DFT results

Within r²SCAN, PdPt2Zr (Cmcm, #63) is found to have a volume of 16.3 Å³/atom. Within Boltzmann equation in PET-OMat, on a structure that the potential relaxed and DFT didn't, K5NaNi4O8 (Amm2, #38) (temperature: 300) is found to have a share of the lattice thermal conductivity that is tunnelling between modes at 300 K by the Boltzmann equation in a learned potential of 16.31 %, a share of the heat-carrying phonons' scattering that is by four-phonon collisions at 300 K by the Boltzmann equation in a learned potential of 11.5 %, a free path beyond which half of the heat is carried at 300 K by the Boltzmann equation in a learned potential of 7.3 nm, a lattice thermal conductivity along a at 300 K by the Boltzmann equation in a learned potential of 3.48 W/(m K), a lattice thermal conductivity along b at 300 K by the Boltzmann equation in a learned potential of 2.14 W/(m K) and a lattice thermal conductivity along c at 300 K by the Boltzmann equation in a learned potential of 1.40 W/(m K).